DFT results

compound  case  functional  remark  result
amorphous In-Ga-Zn oxide (In:Ga:Zn = 1:2:1)  O atom (bonded to 1 In, 1 Ga and 2 Zn; 2.79 Å from the defect) at an O vacancy (charge 0; the missing O was bonded to 3 Ga; nearest metals Ga at 1.6 Å, Ga at 1.8 Å, Ga at 2.4 Å, Zn at 2.7 Å and Ga at 3.5 Å)  r2SCAN  such values missed their lab check; a learned potential made the glass  electric quadrupole coupling constant C_Q of the O-17 nucleus -3.59 MHz; quadrupole asymmetry parameter η 0.45
low-density amorphous structure of InGaZnO4 at 4.75 grams per cubic centimetre  O atom (bonded to 1 In, 1 Ga and 1 Zn; 3.20 Å from the defect) at interstitial H (charge -1; as H on metal; nearest metals Zn at 1.7 Å, In at 2.1 Å, Zn at 2.9 Å, In at 2.9 Å and Ga at 3.3 Å)  HSE06 on r²SCAN geometries  such values missed their lab check; a learned potential made the glass; usually not the lowest form at this charge  electric quadrupole coupling constant C_Q of the O-17 nucleus 5.04 MHz
amorphous indium zinc oxide with an atomic In:Zn ratio of 1:3  O atom (bonded to 1 In and 3 Zn; 2.82 Å from the defect) at an O vacancy (charge 0; the missing O was bonded to 2 In and 2 Zn; nearest metals In at 1.7 Å, Zn at 2.3 Å, In at 2.5 Å, Zn at 2.6 Å and Zn at 3.1 Å)  r2SCAN  such values missed their lab check; a learned potential made the glass; it may ionize in a larger cell; includes a lasting rearrangement of the glass  electric quadrupole coupling constant C_Q of the O-17 nucleus 1.86 MHz; quadrupole asymmetry parameter η 0.77
amorphous indium gallium zinc oxide with an atomic ratio of In:Ga:Zn = 1:1:2  O atom (bonded to 4 Zn at 1.95 to 2.14 Å), defect-free quenched configuration #2  r2SCAN  such values missed their lab check; a learned potential made the glass  electric quadrupole coupling constant C_Q of the O-17 nucleus 3.24 MHz; quadrupole asymmetry parameter η 0.48
amorphous indium gallium zinc oxide with an atomic ratio of In:Ga:Zn = 1:3:2  O atom (bonded to 3 Ga; 2.91 Å from the defect) at an O vacancy (charge +2; the missing O was bonded to 3 Ga; nearest metals Ga at 2.3 Å, Ga at 2.6 Å, Ga at 2.8 Å, Ga at 2.8 Å and Zn at 2.9 Å)  r2SCAN  such values missed their lab check; a learned potential made the glass  electric quadrupole coupling constant C_Q of the O-17 nucleus 6.92 MHz; quadrupole asymmetry parameter η 0.54
amorphous In-Ga oxide (In:Ga = 1:1)  O atom (bonded to 1 In and 2 Ga; to 1 In and 3 Ga without the defect; 3.13 Å from the defect) at an O vacancy (charge +2; the missing O was bonded to 2 In and 1 Ga; nearest metals Ga at 2.5 Å, In at 2.5 Å, In at 2.6 Å, Ga at 2.7 Å and In at 3.4 Å)  r2SCAN  such values missed their lab check; a learned potential made the glass  electric quadrupole coupling constant C_Q of the O-17 nucleus 3.70 MHz; quadrupole asymmetry parameter η 0.36
amorphous indium gallium zinc oxide with an atomic ratio of In:Ga:Zn = 4:2:3  O atom (bonded to 1 In, 1 Ga and 1 Zn; 3.18 Å from the defect) at interstitial H (charge +1; as a hydroxyl; nearest metals Ga at 2.3 Å, Zn at 2.4 Å, Ga at 2.8 Å, In at 3.1 Å and Zn at 3.2 Å)  HSE06 on r²SCAN geometries  such values missed their lab check; a learned potential made the glass  electric quadrupole coupling constant C_Q of the O-17 nucleus 4.61 MHz
amorphous gallium zinc oxide with an atomic Ga:Zn ratio of 1:1  O atom (bonded to 2 Ga and 2 Zn at 1.91 to 2.25 Å), defect-free quenched configuration #2  LAK on r²SCAN geometries  such values missed their lab check; a learned potential made the glass  electric quadrupole coupling constant C_Q of the O-17 nucleus 2.27 MHz
Ga2O3 (amorphous)  O atom (neighbours Ga at 1.82 Å (which has 5 O), Ga at 1.84 Å (4 O), Ga at 1.89 Å (4 O); 3.07 Å from the defect) at an O vacancy (charge +2; the missing O was bonded to 3 Ga; nearest metals Ga at 2.2 Å, Ga at 2.4 Å, Ga at 2.7 Å, Ga at 3.4 Å and Ga at 3.5 Å)  HSE06 on r²SCAN geometries  such values missed their lab check; a learned potential made the glass  electric quadrupole coupling constant C_Q of the O-17 nucleus 5.22 MHz; quadrupole asymmetry parameter η 0.62
amorphous indium gallium zinc oxide with an atomic ratio of In:Ga:Zn = 2:1:2  O atom (bonded to 1 In and 2 Ga at 1.86 to 2.15 Å), defect-free quenched configuration #1  r²SCAN with semicore states  such values missed their lab check; a learned potential made the glass  electric quadrupole coupling constant C_Q of the O-17 nucleus 3.92 MHz
amorphous indium gallium zinc oxide with an atomic ratio of In:Ga:Zn = 3:1:1  O atom (bonded to 3 In and 1 Ga at 1.94 to 2.30 Å), defect-free quenched configuration #2  HSE06 on r²SCAN geometries  such values missed their lab check; a learned potential made the glass  electric quadrupole coupling constant C_Q of the O-17 nucleus 2.17 MHz
amorphous indium zinc oxide with an atomic In:Zn ratio of 1:1  O atom (bonded to 2 In and 2 Zn; 3.35 Å from the defect) at interstitial H (charge -1; as a hydroxyl; nearest metals Zn at 2.7 Å, In at 2.7 Å, In at 2.8 Å, Zn at 2.8 Å and In at 3.0 Å)  r2SCAN  such values missed their lab check; a learned potential made the glass; it may ionize in a larger cell; metals trap two of the electrons, and in HSE06 such forms are almost never as stable as charge +1; includes a lasting rearrangement of the glass  electric quadrupole coupling constant C_Q of the O-17 nucleus 1.83 MHz; quadrupole asymmetry parameter η 0.84
amorphous indium gallium zinc oxide with an atomic ratio of In:Ga:Zn = 5:1:6  O atom (bonded to 3 In and 1 Zn; 3.35 Å from the defect) at an O vacancy (charge 0; the missing O was bonded to 1 In and 3 Zn; nearest metals In at 1.5 Å, Zn at 1.5 Å, Zn at 2.4 Å, Zn at 2.9 Å and In at 3.5 Å)  HSE06 on r²SCAN geometries  such values missed their lab check; a learned potential made the glass; it may ionize in a larger cell; the sign means little, as η is near 1  electric quadrupole coupling constant C_Q of the O-17 nucleus 1.60 MHz
amorphous In-Zn oxide (In:Zn = 1:5)  O atom (bonded to 1 In and 3 Zn; 3.31 Å from the defect) at an O vacancy holding two H (charge +2; as one H on metal and a hydroxyl; the missing O was bonded to 3 In; nearest metals In at 2.1 Å, In at 2.2 Å, In at 2.9 Å, Zn at 3.5 Å and In at 3.6 Å)  r2SCAN  such values missed their lab check; a learned potential made the glass  electric quadrupole coupling constant C_Q of the O-17 nucleus 3.49 MHz; quadrupole asymmetry parameter η 0.38
amorphous In-Ga-Zn oxide (In:Ga:Zn = 5:1:3)  O atom (bonded to 3 In; 3.75 Å from the defect) at interstitial H (charge +1; as a hydroxyl; nearest metals In at 2.6 Å, Zn at 2.6 Å, In at 2.6 Å, In at 2.6 Å and In at 2.7 Å)  LAK on r²SCAN geometries  such values missed their lab check; a learned potential made the glass  electric quadrupole coupling constant C_Q of the O-17 nucleus 5.03 MHz
amorphous indium zinc oxide with an atomic In:Zn ratio of 1:2  O atom (bonded to 2 In and 3 Zn; 3.41 Å from the defect) at interstitial H (charge -1; as a hydroxyl; nearest metals Zn at 2.5 Å, Zn at 2.5 Å, Zn at 2.6 Å, Zn at 2.6 Å and In at 2.7 Å)  r2SCAN  such values missed their lab check; a learned potential made the glass; it may ionize in a larger cell; metals trap two of the electrons, and in HSE06 such forms are almost never as stable as charge +1  electric quadrupole coupling constant C_Q of the O-17 nucleus 2.85 MHz; quadrupole asymmetry parameter η 0.66
amorphous indium gallium zinc oxide with an atomic ratio of In:Ga:Zn = 2:1:1  O atom (bonded to 2 In, 1 Ga and 1 Zn at 1.93 to 2.28 Å), defect-free quenched configuration #4  LAK on r²SCAN geometries  such values missed their lab check; a learned potential made the glass  electric quadrupole coupling constant C_Q of the O-17 nucleus 2.45 MHz
amorphous indium zinc oxide with an atomic In:Zn ratio of 2:1  O atom (bonded to 3 In and 2 Zn; 3.05 Å from the defect) at an O vacancy (charge 0; the missing O was bonded to 3 In; nearest metals In at 1.6 Å, In at 2.0 Å, In at 2.3 Å, In at 3.6 Å and In at 3.6 Å)  r2SCAN  such values missed their lab check; a learned potential made the glass; it may ionize in a larger cell  electric quadrupole coupling constant C_Q of the O-17 nucleus -3.10 MHz; quadrupole asymmetry parameter η 0.56
amorphous In-Ga-Zn oxide (In:Ga:Zn = 2:2:1)  O atom (bonded to 3 Ga; 3.39 Å from the defect) at interstitial H (charge -1; as a hydroxyl; nearest metals Ga at 2.4 Å, In at 2.6 Å, In at 2.7 Å, In at 3.2 Å and In at 3.2 Å)  HSE06 on r²SCAN geometries  such values missed their lab check; a learned potential made the glass; metals trap two of the electrons, and in HSE06 such forms are almost never as stable as charge +1; includes a lasting rearrangement of the glass  electric quadrupole coupling constant C_Q of the O-17 nucleus 6.08 MHz
amorphous indium gallium zinc oxide with an atomic ratio of In:Ga:Zn = 4:1:1  O atom (bonded to 3 In and 1 Zn; 3.33 Å from the defect) at an O vacancy (charge 0; the missing O was bonded to 4 In; nearest metals In at 1.7 Å, In at 1.9 Å, In at 2.4 Å, In at 2.7 Å and In at 3.5 Å)  LAK on r²SCAN geometries  such values missed their lab check; a learned potential made the glass; the sign means little, as η is near 1  electric quadrupole coupling constant C_Q of the O-17 nucleus -1.25 MHz
amorphous indium gallium zinc oxide with an atomic ratio of In:Ga:Zn = 3:1:2  O atom (bonded to 1 In, 1 Ga and 2 Zn at 1.87 to 2.17 Å), defect-free quenched configuration #3  HSE06 on r²SCAN geometries  such values missed their lab check; a learned potential made the glass  electric quadrupole coupling constant C_Q of the O-17 nucleus 2.58 MHz
amorphous indium gallium oxide with an atomic In:Ga ratio of 1:5  O atom (bonded to 3 Ga; 3.21 Å from the defect) at interstitial H (charge -1; as a hydroxyl; nearest metals Ga at 2.6 Å, Ga at 2.6 Å, Ga at 2.7 Å, Ga at 2.8 Å and Ga at 2.8 Å)  r2SCAN  such values missed their lab check; a learned potential made the glass; metals trap two of the electrons, and in HSE06 such forms are almost never as stable as charge +1; includes a lasting rearrangement of the glass  electric quadrupole coupling constant C_Q of the O-17 nucleus 4.67 MHz; quadrupole asymmetry parameter η 0.47
In2O3 (amorphous)  O atom (bonded to 4 In; 3.17 Å from the defect) at an O vacancy holding one H (charge +1; as H on metal; the missing O was bonded to 3 In; nearest metals In at 2.0 Å, In at 2.2 Å, In at 2.5 Å, In at 3.2 Å and In at 3.7 Å)  HSE06 on r²SCAN geometries  such values missed their lab check; a learned potential made the glass  electric quadrupole coupling constant C_Q of the O-17 nucleus -3.64 MHz
amorphous indium gallium zinc oxide with an atomic ratio of In:Ga:Zn = 10:1:1  O atom (bonded to 3 In and 1 Ga; 3.88 Å from the defect) at an O vacancy holding two H (charge 0; as two H on metals; the missing O was bonded to 4 In; nearest metals In at 2.1 Å, In at 2.2 Å, In at 2.3 Å, In at 2.3 Å and In at 3.4 Å)  HSE06 on r²SCAN geometries  such values missed their lab check; a learned potential made the glass  electric quadrupole coupling constant C_Q of the O-17 nucleus -2.89 MHz
amorphous In-Zn oxide (In:Zn = 5:1)  O atom (bonded to 3 In and 1 Zn at 2.03 to 2.18 Å), defect-free, quenched sample 2  r²SCAN with semicore states  such values missed their lab check; a learned potential made the glass  electric quadrupole coupling constant C_Q of the O-17 nucleus -1.43 MHz